Computed values

According to GGA-PBE, neutral antisite S on the Sb sublattice (SSb) in costibite CoSbS [Pmn2<sub>1</sub>, no. 31] (24-atom cell, from the pure elements) (remark: doubtful: it includes the strain energy of another functional's geometry) has an E<sub>f</sub> of -0.28 eV.

According to revPBE, an InGaNAs(11-20) slab [P3m1, no. 156] (7.4 Å film) has a CBM depth below vacuum of 4.17 eV.

According to GGA-PBE, a (110)-oriented slab of MnO (about 9 Å thick, with Co for the outermost Mn) has a ⟨d<sub>NN</sub>⟩ of 2.060 Å, a thickness d from the bottommost to the topmost atom of 7.253 Å and a substituent–host NN distance in the slab of 2.036 Å.

At the DFT-LDA level, a chalcopyrite AgAlSe<sub>2</sub>(110) slab (6.3 Å film) shows a CBM depth below vacuum of 4.65 eV.

According to PBE0, an As substitutional on C (AsC) (next to 1 Si and 3 Ti) in TiSiC<sub>2</sub> [P6<sub>3</sub>mc, no. 186] (1 in 16) (remark: doubtful) has a calculated max. energy gap near E<sub>F</sub> of 1.321 eV.

At the RPBE level, TaNb<sub>2</sub>N<sub>3</sub> [R32, no. 155] (remark: doubtful: it includes the strain energy of another functional's geometry) shows an enthalpy of formation of -0.97 eV/atom.

According to HSE06@PBE, an atomically thin sheet of 1T-SnSe<sub>2</sub> (4 layers) has a calculated E<sub>g</sub> of 1.14 eV. As measured, bulk SnSe2 (P-3m1) has a band gap of 1.05 eV (approximate value).

According to GGA-PBEsol, a L21 Co<sub>2</sub>MnGa(110) slab (8.0 Å film) has a ⟨d<sub>NN</sub>⟩ of 2.402 Å, a geometric slab thickness excluding atomic radii of 6.315 Å and a closest atom–atom distance of 2.348 Å.

According to GGA-PBE, a MoP<sub>4</sub>(001) slab [C2/c, no. 15] (5.5 Å film) has a work function φ of 4.99 eV.

According to PET-MAD-S 1.6 (machine-learned potential), a ZrO<sub>2</sub>(100) slab [P4<sub>2</sub>/nmc, no. 137] (7.2 Å film) has a surface energy σ of 1.20 J/m². In experiments on ZrO2 (tetragonal, P42/nmc), the mean surface energy is 0.9 J/m² (nanostructure, surface enthalpy, nanocrystalline samples, area from XRD crystallite size, oxide melt solution calorimetry).

At the GGA-PBE level, Ta<sub>3</sub>VNb<sub>2</sub>N<sub>6</sub> [P31m, no. 157] shows an enthalpy of formation of -1.38 eV/atom.

According to GGA-PBE, LiAgBiNbO<sub>6</sub> [R3, no. 146] (remark: doubtful: the cell and its end members may not have kept one structure) has an E<sub>mix</sub> (ref. Li<sub>2</sub>BiNbO<sub>6</sub> and Ag<sub>2</sub>BiNbO<sub>6</sub>, both R3) of 21.82 meV/atom.